We ran harmonic transition-state theory on RPBE//rev-vdW-DF2 on the reaction MoH2Cp2* → MoH2(Cp)* + (Cp)* on Mo(110) precovered with 1.1 (Cp) per nm² (1.75 nm² surface supercell) (remark: the barrier may be far too high, as the path may not begin at the reactant's lowest pose; may be too fast, as any rise to the separated fragments isn't counted) and found that its log10 of the reactive sticking coefficient at 300 °C, neglecting site blocking by the layer is 0.0.